Calculated properties

MnCoRh3Be (No. 129)
functional: r2SCAN
epitaxial strain on silicon (001) at the optimal symmetry-conserving lattice match: 4.3 %
minimum matching area on Si(001) within 2% lattice mismatch: 133 Å²
epitaxial strain on Si(001) (best simple symmetry-preserving lattice match): 4.3 %
misfit strain for the best simple lattice match to Si(001): 4.3 %

MnNiZn (No. 99), transition: Curie
functional: PBE force theorem
θCW (magnetic force theorem): 573 K

Cu2Ni7O9 (I4/mmm)
functional: r2SCAN
theoretical band gap: 0.07 eV

CsMnCl4 (No. 123)
functional: r²SCAN+U+rVV10
largest site-resolved magnetic moment: 3.86 μ_B
Js: 0.26 T
magnitude of the spin polarization at the Fermi level: 100 %
min(E_non-FM) − EFM: 7 meV per magnetic atom

Cs2MnCl6 (No. 225)
functional: r²SCAN+U+rVV10
volume per atom: 28.6 Å3/atom

MnBe (No. 221), double counting: fixed, kelvin: 600
functional: PBEsol+DMFT at 600 K with a fixed double counting, paramagnetic
Eg (DMFT, paramagnetic): 0.0 eV
max. long-lived local moment mz (DMFT, PM phase): 2.3 μ_B
largest instantaneous local magnetic moment along one axis from DMFT: 2.75 μ_B

Ba3Fe2O5F2 (I4/mmm)
functional: r2SCAN
volume per atom: 14.9 Å3/atom

aluminum orthoborate (No. 198)
functional: HSE06
theoretical smallest direct gap: 7.50 eV